Calculated properties

With PBEsol on rescaled r²SCAN geometries, we obtain for decohesion at a (111) layer of bismuth atoms substituting for copper in Cu in Fm3̄m, No. 225 (Bi areal density 9.04 nm⁻², i.e. 1 per 2 in-plane primitive cells, uncharged cell, interlayer spacing 2.06 Å at the cut) (remark: the same calculation in r2SCAN missed its lab check; the guests by themselves already part the crystal) an E_seg per Bi atom (bulk → relaxed cleavage surface, negative values weaken cohesion) of -1.49 eV and a relative change in relaxed W_sep vs. the pure crystal of -66.0 %.